Within PBEsol, a neutral Ga vacancy (next to 6 Ga, 1 In and 3 Zn) in Zn6InGa8 (R-3) (30-atom cell) is found to have a DOS within ~0.4 eV of E_F of 0.346 states/eV per atom.

Within rev-vdW-DF2, a neutral Na vacancy in KNa2Au3P2 (No. 166) (32-atom simulation cell, with respect to the elemental phases) (remark: doubtful: it includes the strain energy of another functional's geometry) is found to have a ΔE_f of 1.35 eV.

SrPb2Te3 (No. 71) was studied in mTASK (remark: doubtful), where its harmonic mean of the directional hole effective masses equals 0.250 m0.

the Pd2Ni3GeSi3 (010) surface (No. 38) (16.1 Å thin film) was studied in HSEsol, where its calculated bandgap equals 0.00 eV.

A C dopant on an O site in ZrSiO4 (No. 141) (1/24 substitution) was studied in r2SCAN, where its M_tot per cell equals 2 μB and its maximum spin magnetic moment on a single atom equals 0.917 μB.

Within r2SCAN+SOC, CsGaSe2 (No. 15) is found to have a harmonic mean of the directional hole effective masses of 1.679 m0.

Within PET-OMat-S (machine-learned potential), Ru5Ir6Co (No. 71) is found to have a Hill-averaged shear modulus G_H of 203.0 GPa, an aggregate Young's modulus Y (VRH) of 496.7 GPa, a Hill-averaged Poisson ratio of 0.224, a speed of sound (longitudinal, polycrystalline) of 5.775 km s⁻¹, a transverse sound velocity v_t of the polycrystalline aggregate of 3.446 km s⁻¹ and an elastic-constant Debye temperature T_D of 472.2 K.

CsLiTlBi (No. 160) was studied in PET-MAD-S 1.6 (machine-learned potential), where its bulk modulus B equals 18 GPa.

Within HSE12s, Ag10Zn2AsP (No. 139) is found to have a volume of 18.5 Å³/atom.

Within r2SCAN+rVV10, a Co dopant on a Pt site in Ir2Pt (No. 63) (1/12 substitution) (remark: doubtful) is found to have a M_tot per cell of 3.182 μB.

A neutral La interstitial in CaLa2RuO6 (P21/c) (40-atom cell, from the pure elements) was studied in r2SCAN, where its ΔE_f equals 2.50 eV.

Na5BrI4 (No. 139) was studied in PBEsol, where its harmonic mean of the directional hole effective masses equals 0.910 m0, its Hill-averaged shear modulus G_H equals 9.57 GPa, its aggregate Young's modulus Y (VRH) equals 24.30 GPa, its C11 equals 29.66 GPa and its C12 equals 15.06 GPa.

the Sr2TiO3F2 (100) surface (No. 129) (9.4 Å thin film) was studied in HSE06, where its mean nearest-neighbour (NN) spacing equals 2.116 Å, its film thickness (nucleus to nucleus) equals 9.494 Å and its shortest interatomic distance equals 1.697 Å.

Within PET-MAD-S 1.6 (machine-learned potential), Sc8PdCu2 (No. 12) (remark: without LO-TO splitting) is found to have a maximum zone-center phonon frequency (no LO-TO splitting) of 269 cm-1.

Cs2CdAsH (No. 11) was studied in PBEsol, where its ΔH_f equals -0.32 eV per atom.

Within HSE06, the Fe4Pd5 (100) surface (No. 139) (8.0 Å thin film) is found to have a workfunction of 4.27 eV.